DFT results

ωB97M-V//r2SCAN+rVV10 gives the reaction GaCH3(g) → GaCH3* (adsorption of a growth species) on H-covered GaN(0001)-2×2 with N adatoms (1.05 nm² cell) (remark: not checked against measurements; a bond of the slab itself opens) an energy of the adsorbed system relative to the separated surface and adsorbate of -2.39 eV.
HSE06-D3//r2SCAN+rVV10 predicts that AlMe3 adsorbed on Si(100)-(2×1), with one NH2 and one H on each dimer, and every NH2 on the same side of the row (molecularly adsorbed at 0.85 per nm²) (remark: not checked against measurements) has an Ead with ½ E(Al2Me6) as the gas-phase reference of -0.89 eV.
rev-vdW-DF2 on r2SCAN+rVV10 geometries gives one CO molecule on free-standing pristine graphene (remark: r2SCAN+rVV10 missed its lab check on the few such cases measured) an energy of the physisorbed state relative to the separated adsorbate and surface of -0.126 eV.